Computed values

When the C_Al–O_i center in alpha-alumina (R-3c) (charge +2, spin 1/2, about C1 symmetry, nucleus: Al with 6 O at 1.85 to 1.99 Å, 1.86 Å from the atom with the most spin) is calculated with PBEsol on HSE06 geometries, the e²qQ/h of ²⁷Al is 3.09 MHz and the net spin within the atom's Voronoi cell is -0.001 electrons. When As on Al's site in wurtzite AlN (P63mc) (charge -1, spin 1/2, about Cs symmetry, nucleus: Al with 4 N at 1.83 to 1.91 Å, 3.42 Å from the atom with the most spin, mean of 2 alike) is calculated with r²SCAN on HSE06 geometries (remark: this charge is never the stable one), the e²qQ/h of ²⁷Al is -5.90 MHz and the net spin within the atom's Voronoi cell is 0.001 electrons.